DFT results

Formula & Space group & Case & Functional & Remark & Lowest principal value of the saddle's elastic dipole less the ground state's orientation average (positive if it expands the crystal) [eV] & Middle principal value of the saddle's elastic dipole less the ground state's orientation average (positive if it expands the crystal) [eV] & Highest principal value of the saddle's elastic dipole less the ground state's orientation average (positive if it expands the crystal) [eV] \\
\hline
zinc-blende SiGe & F-43m & C_i diffusion, an ordered alloy, path: the lowest for long-range travel, charge 0 & HSE06 hybrid DFT & not checked against measurements & -11.1 & -0.5 & 6.1 \\
B1 magnesium monoxide & - & C_i diffusion, path: the lowest for long-range travel, charge 0 & HSE06 hybrid DFT & the supercell may bias an open shell's anisotropy; not checked against measurements & -9.0 & 1.0 & 10.0 \\
zinc-blende gallium monoarsenide & F-43m & P_i diffusion, path: the lowest for long-range travel, charge -1 & DFT (PBEsol) & the same calculation in r2SCAN missed its lab check & -4.7 & 3.8 & 5.1 \\
alpha-elemental tantalum & - & N_i diffusion, path: the lowest for long-range travel & DFT (PBEsol) & this method missed its lab check & 0.0 & 4.6 & 4.6 \\
rutile germanium(IV) oxide & - & N_i diffusion, path: the lowest for long-range travel, charge -1 & r2SCAN meta-GGA & not checked against measurements & -9.8 & -6.5 & 11.2 \\
diamond cubic elemental silicon & - & La_i diffusion, path: the lowest for long-range travel, charge +3 & HSE06 hybrid DFT & a change of spin could lower the barrier; the same calculation in r2SCAN missed its lab check & -5.3 & -5.0 & 10.4 \\
hafnium zirconate (HfZrO4) & Pc & Li_i diffusion, an ordered alloy, path: the lowest for long-range travel along one line, charge +1 & r2SCAN meta-GGA & a rival form or path lies close; not checked against measurements & -5.9 & 0.9 & 4.9 \\
wurtzite aluminium nitride & - & vacancy-mediated C diffusion on the N sublattice, path: the lowest for long-range travel within one plane, charge +2 & HSE06 hybrid DFT & a rival form or path lies close; not checked against measurements & -8.4 & 0.4 & 13.9 \\